Computed values

At the PBE level, rhombohedral Sm$_3$Y$_3$V$_3$Fe$_{20}$ (R3m) shows a volume of 15.2 Å³ per atom.
At the SevenNet-0+D3(BJ) (machine-learned potential) level, trigonal Ag$_2$BaMgP$_2$O$_8$ (P$\bar{3}$m1) shows an elastic constant C44 of 28.56 GPa, a Poisson's ratio (Hill average) of 0.343, a longitudinal speed of sound in a polycrystal of 5.146 km/s, a transverse speed of sound in a polycrystal of 2.514 km/s and an elastic Debye temperature of 360.7 K.
When unstrained RuO2 (rutile, P42/mnm) is measured, the highest zone-centre phonon is 716 cm⁻¹ (single crystal, B2g, highest of Raman-active modes only, Raman scattering). According to GFN1-xTB (tight binding), rutile-type ruthenia (+1% uniaxial strain along [001], other dimensions held) (remark: without LO-TO splitting) has a highest zone-center phonon of 528 cm⁻¹.
According to GW (G0W0 from PBE), trigonal GaIn$_2$BN$_4$ (P3m1) has a calculated band gap of 0.98 eV.
At the HSE06 level, scandium orthoaluminate perovskite (Pnma) shows a calculated smallest direct gap of 6.777 eV.
According to PBE, tetragonal Ba$_2$Mn$_3$As$_2$O$_2$ (I$\bar{4}$m2) (-2% uniaxial strain along [110]) (remark: doubtful) has a spin polarisation near the Fermi level of -46.96 %.
At the PBE level, calcite-type InBO3 (R-3c) shows a shear modulus (Hill average) of 67.59 GPa, a Young's modulus (Hill average) of 176.2 GPa, an elastic constant C11 of 291.4 GPa, an elastic constant C12 of 123.0 GPa and an elastic constant C13 of 98.68 GPa.
At the PBEsol level, zinc-blende manganese mononitride (F$\bar{4}$3m) (+2% biaxial strain in the (110) plane) shows a density of states within about 0.2 eV of the Fermi level of 0.690 states/eV per atom, a mean Fermi velocity of 1.629 10⁵ m/s, an energy relative to the unstrained cell of 3.529 meV/atom and a mean in-plane stress, positive in tension of 2.559 GPa.
At the MS2 level, orthorhombic Ti$_3$W$_2$VN$_6$ (Amm2) shows a volume of 9.5 Å³ per atom.
At the SevenNet-0 (machine-learned potential) level, hcp copper (-0.8% biaxial strain in the (0001) plane) shows a lowest optical phonon at the zone centre (negative if imaginary) of 99.84 cm⁻¹.
At the PBE level, monoclinic ordered Hf$_{0.5}$Zr$_{0.5}$O$_2$ (Pc) (+2% biaxial strain in the (010) plane, other dimensions held) shows a hole mass (harmonic mean over directions) of 1.803 m_e.
According to PET-OMat-S (machine-learned potential), InGaAlN3 (P3m1) has a formation energy of -0.25 eV per atom.